Computed values

When Ni interstitial at the Si-core 30° basal Shockley partial dislocation in silicon carbide (P63mc) (4H polytype, Burgers vector 1/3⟨1-100⟩, line along ⟨11-20⟩, glide plane (0001), core structure: glide set, with its core atoms paired along the line, one defect per 12.3 Å of line) is calculated with HSE06 on r2SCAN geometries (remark: the same calculation in r2SCAN missed its lab check in Si), the dislocation binding energy with the Fermi level at the middle of the band gap, positive if attractive, defect charge 0 in the bulk and +1 at the dislocation core is 1.36 eV, the binding energy to the dislocation in charge state +1 (positive = attractive) is 2.23 eV and the binding energy to the dislocation in charge state 0 (positive = attractive) is 1.17 eV.
When the Ga vacancy at the As core of the 30° Shockley partial in GaAs (F-43m) (Burgers vector 1/6⟨112⟩, line along ⟨110⟩, glide plane (111), core structure: glide set, with its core atoms paired along the line, one defect per 16.0 Å of line) is calculated with HSE06 on r2SCAN geometries (remark: the same calculation in r2SCAN missed its lab check in Si; includes the potential of a charged line, which depends on the cell), the defect–dislocation interaction energy, attraction counted as positive, Fermi energy 0.12 eV above the valence band edge is 1.06 eV and the defect–dislocation interaction energy, attraction counted as positive, Fermi energy 0.93 eV above the valence band edge is 1.11 eV.
When Ge on Si's site at the Lomer edge dislocation in Si (Fd-3m) (Burgers vector 1/2⟨110⟩, line along ⟨110⟩, glide plane (001), core structure: 5/7 ring, one defect per 15.4 Å of line) is calculated with HSE06 on r2SCAN geometries (remark: the same calculation in r2SCAN missed its lab check; the crystal between the cell's cores is strongly sheared), the defect–dislocation interaction energy, attraction counted as positive, Fermi energy 0.23 eV above the valence band edge is 0.21 eV and the defect–dislocation interaction energy, attraction counted as positive, Fermi energy 0.93 eV above the valence band edge is 0.21 eV.
We ran RPBE on PBEsol geometries on P solute substituting for Mo at the screw dislocation with Burgers vector 1/2⟨111⟩ in molybdenum (Im-3m) (dislocation with b = 1/2⟨111⟩ lying along ⟨111⟩, defect–image distance 8.1 Å along the line) (remark: the same calculation in r2SCAN missed its lab check in other metals) and found that its Eb to the dislocation, positive if attractive is 0.92 eV.